{"formula": "cesium titanium(IV) bromide", "sg": "Fm-3m", "experiment": "formation enthalpy -1553 kJ/mol", "xc": "DFT-r2SCAN", "formation enthalpy [eV per atom]": -1.89}
{"formula": "Hf2MnPd", "sg": "Fm-3m", "xc": "DFT-PBEsol", "formation enthalpy [eV per atom]": -0.37}
{"formula": "SiSeSF5", "sg": "Cm", "xc": "MS-B86bl", "remark": "doubtful: it includes the strain energy of another functional's geometry", "formation enthalpy [eV per atom]": -1.89}
{"formula": "MgHfZn", "sg": "P4/nmm", "xc": "DFT-r2SCAN", "formation enthalpy [eV per atom]": -0.12}
{"formula": "Cd2Zn3O5", "sg": "I-4m2", "xc": "DFT-r2SCAN", "formation enthalpy [eV per atom]": -1.42}
{"formula": "aluminum niobate", "sg": "P2/c", "xc": "DFT-PBEsol", "formation enthalpy [eV per atom]": -2.88}
{"formula": "Si5C2Ge3", "sg": "Cm", "xc": "DFT-PBEsol", "formation enthalpy [eV per atom]": 0.16}
{"formula": "Ti4RhCu", "sg": "P4/mmm", "xc": "LAK", "remark": "doubtful: it includes the strain energy of another functional's geometry", "formation enthalpy [eV per atom]": -0.34}
{"formula": "Cu4ZrS4", "sg": "I-42m", "xc": "MS-B86bl", "remark": "doubtful: it includes the strain energy of another functional's geometry", "formation enthalpy [eV per atom]": -0.50}
{"formula": "Sc3PtGa2Al3", "sg": "P-62m", "xc": "SCAN", "formation enthalpy [eV per atom]": -1.01}
{"formula": "MgYPd4", "sg": "F-43m", "xc": "DFT-r2SCAN", "formation enthalpy [eV per atom]": -0.71}
{"formula": "SrCuIrGe2", "sg": "I-4m2", "xc": "DFT-PBEsol", "formation enthalpy [eV per atom]": -0.45}
{"formula": "BeMg4S5", "sg": "I-4m2", "xc": "r2SCAN+rVV10", "formation enthalpy [eV per atom]": -1.56}
{"formula": "As2O2Se", "sg": "I4/mmm", "xc": "SCAN", "formation enthalpy [eV per atom]": -0.52}
{"formula": "RuCoNiAl3", "sg": "P3m1", "xc": "PET-OMat-S (machine-learned potential)", "formation enthalpy [eV per atom]": -0.65}
{"formula": "Mg2Zn3O5", "sg": "Imm2", "xc": "MACE-MPA-0 (machine-learned potential)", "formation enthalpy [eV per atom]": -2.04}
{"formula": "RuRh", "sg": "P-6m2", "xc": "LDA+SOC", "formation enthalpy [eV per atom]": 0.03}
{"formula": "Ga5AlN4Sb2", "sg": "Pmm2", "xc": "DFT (LDA)", "remark": "doubtful: it includes the strain energy of another functional's geometry", "formation enthalpy [eV per atom]": -0.35}
{"formula": "ScAgSSe", "sg": "R3m", "xc": "RPA@r2SCAN", "formation enthalpy [eV per atom]": -1.36}
{"formula": "AgRhS2", "sg": "R-3m", "xc": "DFT-PBEsol", "formation enthalpy [eV per atom]": -0.40}
{"formula": "Ge3Se5O", "sg": "P1", "xc": "SCAN", "remark": "doubtful: it includes the strain energy of another functional's geometry", "formation enthalpy [eV per atom]": -0.39}
{"formula": "Zr2O", "sg": "P42/mnm", "xc": "DFT-r2SCAN", "formation enthalpy [eV per atom]": -1.94}
{"formula": "vanadium disilicide", "sg": "Fddd", "experiment": "VSi2 (P6222): formation enthalpy -30 kcal/mol (298 K)", "xc": "RPA@r2SCAN", "formation enthalpy [eV per atom]": -0.37}
{"formula": "Cd5ZnS5Te", "sg": "Cm", "xc": "PET-OMat-S (machine-learned potential)", "formation enthalpy [eV per atom]": -0.50}
{"formula": "GeSc2Te4", "sg": "R3m", "xc": "optB88-vdW", "formation enthalpy [eV per atom]": -0.93}
{"formula": "BaSrLaTaO6", "sg": "Cm", "xc": "WC", "remark": "doubtful: it includes the strain energy of another functional's geometry", "formation enthalpy [eV per atom]": -3.14}
{"formula": "ScPtNiZn", "sg": "I-4m2", "xc": "MACE-MPA-0 (machine-learned potential)", "formation enthalpy [eV per atom]": -0.71}
{"formula": "BiInSb2S6", "sg": "Imm2", "xc": "DFT-r2SCAN", "formation enthalpy [eV per atom]": -0.08}
{"formula": "Hf3S2Se3Te", "sg": "P3m1", "xc": "DFT-r2SCAN", "remark": "doubtful: it includes the strain energy of another functional's geometry", "formation enthalpy [eV per atom]": -1.53}
{"formula": "CdZn3Te4", "sg": "Pmm2", "xc": "DFT-r2SCAN", "formation enthalpy [eV per atom]": -0.56}
{"formula": "C5Si3", "sg": "Cm", "xc": "WC", "formation enthalpy [eV per atom]": 0.11}
{"formula": "WCo5", "sg": "P-62m", "xc": "DFT (LDA)", "remark": "doubtful: it includes the strain energy of another functional's geometry", "formation enthalpy [eV per atom]": -0.06}